[G0W0@ωB97X-D3(BJ)//ωB97X-D3(BJ)] gaseous ZnF(OH), name: fluoro(hydroxo)zinc (remark: not checked against measurements): binding energy of occupied level 2 counted down from the HOMO, degenerate levels counted once = 12.5 eV, binding energy of occupied level 3 counted down from the HOMO, degenerate levels counted once = 13.8 eV, binding energy of occupied level 4 counted down from the HOMO, degenerate levels counted once = 14.5 eV, binding energy of occupied level 5 counted down from the HOMO, degenerate levels counted once = 16.0 eV, binding energy of occupied level 6 counted down from the HOMO, degenerate levels counted once = 18.7 eV, binding energy of occupied level 7 counted down from the HOMO, degenerate levels counted once = 19.1 eV
[RPBE on rescaled r²SCAN geometries] titanium disilicide (TiSi2) (space group Fddd, No. 70), sulfur at an interstitial site, another low site, S takes a site of Si and pushes that atom out, S next to 5 Ti and 7 Si, host Si displaced off the lattice sites, 0.06 Å from the nearest ideal Si site (remark: not checked against measurements; the lowest interstitial has a host atom off its site, which may take a high barrier to reach): ΔE without ZPE vs. the lowest-energy r2SCAN site (S next to 5 Ti and 4 Si, host Si off-lattice) = 0.08 eV
[HISS] interstitial oxygen near the interfaces of SiO2 on the polar basal faces of 4H-SiC, 0.6 Å into the amorphous SiO2 from interface 2, the C face, (000-1), of 4H-SiC against SiO2, bonded to 2 Si at charge 0, bonded to 2 Si at charge -2 (remark: one site in one model; shallow levels aren't counted; includes a wider rearrangement of the stack; its rebonding leaves an atom further out short of a bond; the defect moves or rebonds away from this site): most stable defect charge state at the valence-band edge of 4H-SiC = 0.00 e, q at EF = E_CBM (4H-SiC) = -2 e
[transition-state theory on r²SCAN+rVV10] amorphous La2Si2O7, reaction Si-O + NH3 → Si-NH2 + H-O of one molecule with one Si-O bond, at one 1.64 Å bond picked for a low product, with the attacked Si bonded to 4 O, and the leaving O to 1 Si and 2 La at angles of 86° and 165° to the bond (remark: not checked against measurements; a learned potential made the glass; other bonds change too; the search is unsure in glasses with a metal; rough, as the saddle's unstable mode wasn't resolved; no tunnelling or back reaction): log₁₀ k_eff (effective rate per bond in s⁻¹, equilibrium with 1 bar gas, 400 °C) = -9.3, log₁₀ k_eff (effective rate per bond in s⁻¹, equilibrium with 1 bar gas, 900 °C) = -3.4